DFT results

formula & space group & case & theory & remark & result \\
\hline
zinc-blende SiGe & F-43m & Rh substituting for Si, 1 in 16 & GGA-PBEsol & doubtful: the moment doesn't fit the electron count, so bands are partly filled on this k-mesh & net spin moment of the cell 0.553 μB; largest spin moment on one atom 0.136 μB \\
TaRhCo4 & F-43m, no. 216 & Ni_Co, on 1 of 16 sublattice sites & r²SCAN & doubtful & net spin moment of the cell 26.78 μB \\
IrCo & R3m, no. 160 & Ru_Co (site 4 of 4), Ru doping level: 6.25% & r²SCAN & not the ground state; doubtful: differences from other cells or methods may come from unequal k-meshes, smearings or other settings & net spin moment of the cell 33.24 μB \\
MgZn5S4Se2 & P3m1, no. 156 & Sb_Se (next to 3 Mg and 1 Zn), on 1 of 6 sublattice sites & GGA-PBEsol & doubtful: the moment doesn't fit the electron count, so bands are partly filled on this k-mesh & net spin moment of the cell 0.750 μB; largest spin moment on one atom 0.194 μB \\
2H-BaNiO3 & P63/mmc, no. 194 & Al_Ni, on 1 of 6 sublattice sites & OFR2 & - & net spin moment of the cell 0.999 μB; largest spin moment on one atom 0.076 μB \\
Y2ZnMnO6 & C2/m, no. 12 & O_i^×, 40-site supercell & MS-PBEl & - & net spin moment of the cell 14 μB; largest spin moment on one atom 2.737 μB \\
Na2MnTiS4 & P2/m, no. 10 & Fe_Mn, on 1 of 4 sublattice sites & HSE & doubtful & net spin moment of the cell 1 μB \\
MgZn3S2Se2 & P3m1, no. 156 & Ag_Zn (site 4 of 6), on 1 of 18 sublattice sites & optPBE-vdW & doubtful & net spin moment of the cell 0.475 μB; largest spin moment on one atom 0.066 μB \\
alpha-NiMoO4 & - & Ti_Mo (site 1 of 2), on 1 of 4 sublattice sites & optB88-vdW & - & net spin moment of the cell 6 μB; largest spin moment on one atom 1.511 μB \\
rock-salt CdS & Fm-3m & Sc substituting for Cd, 1 in 16 & r²SCAN & doubtful & net spin moment of the cell 0.750 μB; largest spin moment on one atom 0.032 μB \\
scheelite-type YVO4 & I41/a, no. 88 & Au_V, on 1 of 4 sublattice sites & LDA+U & - & net spin moment of the cell 2 μB; largest spin moment on one atom 0.433 μB \\
SnZnS2 & - & Cu_Zn in a sheet, on 1 of 8 sublattice sites & r²SCAN & - & net spin moment of the cell 1 μB; largest spin moment on one atom 0.268 μB \\
Ga3Al5As8 & Pm & neutral As vacancy (site 3 of 8), 32-atom cell & GGA-PBEsol & doubtful: the moment doesn't fit the electron count, so bands are partly filled on this k-mesh & net spin moment of the cell 0.556 μB; largest spin moment on one atom 0.063 μB \\
Na2SrSnCl6 & R3 & neutral Na vacancy (site 1 of 2), 30-atom cell & r2SCAN+rVV10 & - & net spin moment of the cell 1 μB; largest spin moment on one atom 0.304 μB \\
Ba3Cr2S6 & R-3c, no. 167 & Sr_Ba, on 1 of 12 sublattice sites & GGA-PBEsol & not the ground state & net spin moment of the cell 24 μB; largest spin moment on one atom 2.804 μB \\
AcZn2PN4 & I-42m, no. 121 & P_Zn^×, 32-site supercell & GGA-PBEsol & - & net spin moment of the cell 1 μB; largest spin moment on one atom 0.155 μB \\
MgCd5Te6 & P-4m2, no. 115 & V_Cd^× (site 2 of 3), 24-site supercell & BEEF-vdW & doubtful & net spin moment of the cell 0.295 μB; largest spin moment on one atom 0.061 μB \\
ZnN6 & P1, no. 1 & V_Zn^×, 28-site supercell & r²SCAN & - & net spin moment of the cell 2 μB; largest spin moment on one atom 0.160 μB \\
CuBC4N4 & P-43m, no. 215 & Ga_N, on 1 of 16 sublattice sites & r²SCAN & - & net spin moment of the cell 2 μB; largest spin moment on one atom 0.801 μB \\
Na2GeHfSe4 & P2/m, no. 10 & In_Ge, on 1 of 4 sublattice sites & HSE & doubtful & net spin moment of the cell 0.497 μB; largest spin moment on one atom 0.073 μB \\
stannite-type Cu2CoSnSe4 & - & Bi_Sn, on 1 of 4 sublattice sites & r2SCAN+rVV10 & doubtful & net spin moment of the cell 0.111 μB; largest spin moment on one atom 2.277 μB \\
demicheleite-(Cl) (BiSCl) & - & Mg_Bi, Mg doping level: 25% & LDA (VWN) & doubtful: the moment doesn't fit the electron count, so bands are partly filled on this k-mesh & net spin moment of the cell 0.659 μB; largest spin moment on one atom 0.258 μB \\
SrMnF5 & C2/c, no. 15 & O_F (site 1 of 3), on 1 of 20 sublattice sites & r2SCAN+rVV10 & not the ground state & net spin moment of the cell 15 μB; largest spin moment on one atom 3.402 μB \\
Mg2AgInSe4 & I-42m, no. 121 & Au_Mg, Au doping level: 10% & r²SCAN & - & net spin moment of the cell 1 μB; largest spin moment on one atom 0.220 μB \\